Computed values

## GaHf4Si (space group I422)
MS2 results
DOS within ~0.2 eV of E_F: 0.701 states/eV per atom

## TiTaCN (space group R-3m)
HISS+SOC results
DOS within ~0.2 eV of E_F: 0.261 states/eV per atom

## Ce3Na2RbS6 (space group C2/m)
PET-OMat-S (machine-learned potential) results
Voigt–Reuss–Hill shear modulus: 20.99 GPa
Young's modulus (Voigt–Reuss–Hill average): 52.67 GPa
highest Γ-point phonon frequency of the simulation cell: 244.7 1/cm
ΔE_mix vs. R-3m RbCeS2 and R-3m NaCeS2: 29.62 meV per atom
VRH Poisson's ratio: 0.255
v_L (polycrystal): 4.104 km s⁻¹

## Y3O4I (space group P4/mmm)
GGA-PBEsol results
cell volume per atom: 17.5 A^3/atom